In_P point defect near the Al2O3/In-terminated InP(001) heterointerface, 7.8 Å into the InP from interface 2, the lower cation-terminated (001) face of InP against Al2O3, at a site bonded to 4 In / HISS (remark: one site in one model; the same calculation in HSE06 missed its lab check) / thermodynamic charge transition level ε(+2/+1) referenced to the InP valence band maximum: 0.41 eV / thermodynamic charge transition level ε(+1/0) referenced to the InP valence band maximum: 0.73 eV / thermodynamic charge transition level ε(0/-1) referenced to the InP valence band maximum: 1.11 eV / thermodynamic charge transition level ε(-1/-2) referenced to the InP valence band maximum: 1.56 eV